First-principles data

| Compound | Symmetry | Functional | Remark | Magnetization M [μB per atom] |
|---|---|---|---|---|
| TiRuS3 | P6322, hexagonal | r2SCAN+rVV10 | - | 0.00 |
| Sc3B | P-6m2 | r2SCAN | the magnetic order is undecided | 0.39 |
| Ba5CAs2 | P-3, trigonal | r2SCAN | the magnetic order is undecided | 0.08 |
| NaCoH4 | Imma, orthorhombic | r2SCAN | - | 0.00 |
| NbSiO4 | P1, triclinic | r2SCAN | - | 0.00 |
| Ti2RhCu2Ge2Si2 | Pmmn, orthorhombic | r2SCAN | - | 0.00 |
| Nb5Co4Ge | C2/m, monoclinic | r2SCAN | the magnetic order is undecided | 0.40 |
| η-Mn3N2 | - | r2SCAN | - | 0.00 |
| BiCu2InTe4 | Pnma | r2SCAN+rVV10 | - | 0.00 |
| CdGa2O2 | C2/m | r2SCAN | - | 0.00 |
| Mg2InC | C2/m, monoclinic | r2SCAN | - | 0.00 |
| Ge3MoO6 | P-1, triclinic | r2SCAN+U+rVV10 | - | 0.00 |
| Ca2NiAg | Pmma | r2SCAN | - | 0.00 |
| InWO4 | C2/m, monoclinic | r2SCAN | - | 0.00 |
| rock-salt NaCl | Fm-3m | r2SCAN+rVV10 | - | 0.00 |
| Cu2Be2O5 | C2 | r2SCAN | - | 0.00 |
| PbF2 | I41/amd, tetragonal | r2SCAN | - | 0.00 |
| MnNi2Bi | P-3m1, trigonal | r2SCAN+rVV10 | - | 1.20 |
| LiCa6Ni3O12 | R32, rhombohedral | r2SCAN | the magnetic order is undecided | 0.14 |
| Mg2PdPt | P21, monoclinic | r2SCAN | - | 0.00 |
| Al2NbVTe6 | P3m1, trigonal | r2SCAN+rVV10 | the magnetic order is undecided | 0.25 |
| Ta4Si | P4/mbm, tetragonal | r2SCAN | - | 0.00 |
| BaAuGaSe3 | P4cc, tetragonal | r2SCAN+rVV10 | - | 0.00 |
| Si2O3I2 | Ccc2, orthorhombic | r2SCAN+rVV10 | - | 0.00 |
| ordered CdSb0.5As0.5 | Pca21, orthorhombic | HSE06+D3 | - | 0.00 |
| Y2HfSi | Pbcm, orthorhombic | r2SCAN | the magnetic order is undecided | 0.00 |
| CrNiC | R-3m | r2SCAN | - | 0.00 |
| LaThMo2O7 | Imma, orthorhombic | r2SCAN+U | - | 0.45 |
| U4Co3Ni | R3 | r2SCAN | the magnetic order is undecided | 0.00 |
| LiCo2Ga | I4/mmm, tetragonal | r2SCAN | the magnetic order is undecided | 0.66 |
| Mn6Cu3Ga | P4/nmm | r2SCAN | - | 0.00 |
| MgV2Se4 | Pmc21 | r2SCAN+rVV10 | - | 0.57 |